First-principles data

r2SCAN+rVV10 predicts that SmAlO$_{3}$ (samarium aluminate) [Pnma, #62] has a calculated density of 7.22 g/cc and an energy relative to the most stable decomposition products of -60 meV/atom. When it is measured, the density is 7.161 g/cm³ (perovskite, from unit-cell volume).
DFT-r2SCAN gives Co$_{7}$Ni [Fm$\bar{3}$m, #225] a shear modulus of 92 GPa and a Young modulus of 240 GPa.